| compound | symmetry | system | experimental value | method | remark | result |
|---|---|---|---|---|---|---|
| Ti2CTe2 | I4/mmm, tetragonal | substitutional As on the Te site (As_{Te}), 1-in-10 replacement | - | rVV10 | - | DOS within ~0.4 eV of E_F 0.672 states/eV per atom |
| Si4Ge3C | P-43m, cubic | substitutional N on the Ge site (N_{Ge}), 1-in-12 replacement | - | DFT-LDA | doubtful: it includes the strain energy of another functional's geometry | substitution energy E_sub -0.41 eV |
| GeSi5C6 | P3m1 | N substituting for C (site 6 of 6), 1 in 24 | - | DFT-LDA | doubtful: it includes the strain energy of another functional's geometry | substitution energy E_sub -0.68 eV |
| ordered Zr0.25Ti0.75O2 | Pm, monoclinic | substitutional Ta on the Ti site (Ta_{Ti}) (site 3 of 3), 1-in-6 replacement | - | r2SCAN meta-GGA | doubtful | c 9.124 Å |
| ordered Ge0.25Si0.75 (100) | Fmm2, orthorhombic | 5.8 Å film with H-terminated surfaces | - | GGA-PBEsol | - | z_max − z_min of the non-H nuclei in the slab 3.880 Å; shortest distance between non-H atoms 2.333 Å |
| cubic zinc sulfide (110) | - | 5.8 Å thick film | bulk ZnS (zincblende, F-43m): band gap 3.8 eV (direct) | HSE06@PBE | - | calculated VBM–CBM gap 3.53 eV |
| YLaSi2O7 | C2, monoclinic | - | - | GGA-PBEsol | - | cell volume per atom 13.6 Å³/atom |
| ordered GaSe0.5S0.5 | P-3m1, trigonal | ultrathin sheet, 2 ML | - | HSE06@PBE | - | calculated VBM–CBM gap 2.63 eV |
| barium pernitride (010) | C2/c, monoclinic | 6.5 Å thick film | - | r2SCAN meta-GGA | - | work function φ 1.76 eV |
| 3C-silicon carbide (110) | F-43m, cubic | 12.4 Å film with H-terminated surfaces | - | HSE06@PBE | - | E_vac − E_VBM 5.67 eV |
| B20 NiSi | P213 | (001) surface, 6.8 Å film | NiSi (Pnma): work function 4.7 eV | GGA-PBEsol | - | work function φ 4.59 eV |
| MgSc2GeO6 (010) | P21/c, monoclinic | 5.3 Å thick film | - | GGA-PBEsol | - | calculated smallest direct gap 3.396 eV |